DFT results

Task: estimate the DFT (PBEsol) result for Co₃Ga₂Sn₂ (#166).
Answer: density of states within about 0.2 eV of the Fermi level 0.411 states/eV per atom

Q: What does rev-vdW-DF2 give for HfSeTe (#11)?
A: The density of states within about 0.2 eV of the Fermi level is 0.162 states/eV per atom.

Task: estimate the LDA (VWN) result for LiZr₄TiGe₄ (#83).
Answer: density of states within about 0.2 eV of the Fermi level 0.528 states/eV per atom

Q: What does SG4 give for Zr₂MoSi₂ (#127)?
A: The density of states within about 0.2 eV of the Fermi level is 0.356 states/eV per atom.